Calculated properties

* CaS3 (calcium trisulfide) in Aea2, #41, -1.5% biaxial strain in the (001) plane: LDA volume 20.1 A^3/atom
* scheelite-type yttrium vanadate, -2% uniaxial strain along [001]: r2SCAN softest optical mode frequency at q = 0 (negative if unstable) 155.8 cm⁻¹, orientationally averaged electronic relative permittivity ε_r,∞ 4.637, directionally averaged long-wavelength refractive index 2.153, linear birefringence (e-ray index minus o-ray index) -0.095; vs lab value: unstrained YVO4 (I41/amd): refractive index = 1.97 (at 800 nm), size of the birefringence = 0.2225 (single crystal, at 633 nm, 298 K)
* ZnHg2Te3 in I2_12_12_1, #24: r2SCAN density of electronic states g(E) within roughly 0.4 eV on either side of the Fermi level 0.059 states/eV per atom
* LaPtAs in I41md: r2SCAN (remark: without LO-TO splitting) highest-frequency Γ mode without LO–TO splitting 228 cm⁻¹